Calculated properties

Zr5BN4 in I4/m, no. 87, neutral nitrogen monovacancy (V_N), 30-atom supercell / r²SCAN / density of electronic states g(E) within roughly 0.4 eV on either side of the Fermi level: 0.276 states/eV per atom